Simulation summary

The (010) surface plane of Al$_{2}$GaP$_{3}$ in Cmc2$_{1}$, No. 36 (film thickness 10.0 Å) was studied in DFT-LDA, where its EA equals 3.79 eV.